First-principles data

crystal  space group  system  theory  result
monoclinic MgSc₄Si₂  C2/m  -  DFT-r2SCAN  enthalpy of formation -0.48 eV atom⁻¹
polylithionite-1M (AlLi₂KSi₄O₁₀F₂)  C2  (001) face  r2SCAN+rVV10  surface energy per unit area 0.36 J/m2
orthorhombic Cr₂BaTe₄  Pnma  -  DFT-r2SCAN  enthalpy of formation -0.90 eV atom⁻¹
Sr3Co2Rh2  Immm  -  DFT-r2SCAN  calculated band-gap energy 0.00 eV